We ran r2SCAN+rVV10 on a single gallium atom on the (111) face of gold and found that its shortest interatomic distance to Au at the top of the lowest hopping barrier is 2.53 Å, its height h at the TS of the most favorable hop, above the top atom of the clean surface is 1.97 Å, its net Bader charge at the saddle point of the lowest-energy hopping path is 0.54 e and its Hirshfeld spin moment (absolute value) of the diffusing adatom at the top of the lowest hopping barrier is 0.00 μ_B.